Q: What does AFQMC give for AlAsS4 (space group I-4)?
A: The cohesive energy is 3.668 eV/atom.

Task: estimate the AFQMC result for SrO2 (strontium dioxide) (space group Immm).
Answer: cohesive energy 4.486 eV/atom

Q: What does AFQMC give for BaSnSSe (space group Pmm2)?
A: The cohesive energy is 4.142 eV/atom.

Task: estimate the AFQMC result for LiNaSO4 (space group I-4).
Answer: cohesive energy 4.390 eV/atom

Q: What does AFQMC give for CuBTeSe (space group Cc)?
A: The cohesive energy is 3.728 eV/atom.

Task: estimate the AFQMC result for LiBiS2 (space group R-3m).
Answer: cohesive energy 3.261 eV/atom

Task: estimate the AFQMC result for Ga2Al2PAs3 (space group Cm).
Answer: cohesive energy 3.741 eV/atom

Task: estimate the AFQMC result for Sr2SF2 (space group I4/mmm).
Answer: cohesive energy 5.056 eV/atom